DFT-r2SCAN gives interstitial oxygen (O_i) in ZB gallium arsenide (charge 0) (remark: such values missed their lab check; one k-point can split like atoms by about 0.3 eV) a ΔEB(As 3d) w.r.t. perfect bulk (initial-state approx., 1 atom, 1.8 Å from defect center) of 0.48 eV, a ΔEB(As 3d) w.r.t. perfect bulk (initial-state approx., 1 atom, 2.9 Å from defect center) of -0.17 eV, an initial-state ΔEB(As 3d), defective minus perfect crystal, for a single atom 3.5 Å from the defect centre (lower signed value of 2 site types there) of -0.06 eV, an As 3d BE(defective) − BE(pristine), initial state only, single atom, higher-valued of 2 kinds of site at 3.5 Å from the defect centre of 0.02 eV, an initial-state As 3d core-level binding-energy shift relative to the perfect crystal, averaged over 2 atoms 3.6 Å from the defect center of 0.00 eV and a ΔEB(As 3d) w.r.t. perfect bulk (initial-state approx., 1 atom, 4.1 Å from defect center) of 0.04 eV.
DFT-r2SCAN gives C on As's site next to C on As's site in CuAu-I ordered InGaAs2 [P-4m2] (In and Ga in alternate (001) planes (the real alloy is mostly random), charge +2) (remark: such values missed their lab check; one k-point can split like atoms by about 0.3 eV) a ΔEB(As 3d) w.r.t. perfect bulk (initial-state approx., 1 atom, 5.1 Å from defect center) of 0.23 eV and a ΔEB(As 3d) w.r.t. perfect bulk (initial-state approx., 1 atom, 5.4 Å from defect center) of 0.28 eV.